## CsInCl₂ (C2/m, No. 12)
r2SCAN+rVV10 results
band centre from the valence band top (filled shells, Cl 3p): -2.69 eV

## K2CdPuS4 (P2/m)
r2SCAN+rVV10 results
band centre from the valence band top (filled shells, Pu 5f): -1.35 eV
electrons per atom (filled shells, S 3p): 4.9
band centre from the valence band top (filled shells, S 3p): -1.89 eV

## LaHBr2 (P63/mmc)
r2SCAN+rVV10 results
band centre from the valence band top (filled shells, Br 4p): -1.50 eV

## Cd₃In₂Se₃S₃ (R3, No. 146)
r2SCAN+rVV10 results
band centre from the valence band top (filled shells, Se 4p): -1.89 eV
electrons per atom (filled shells, S 3p): 4.8
band centre from the valence band top (filled shells, S 3p): -2.30 eV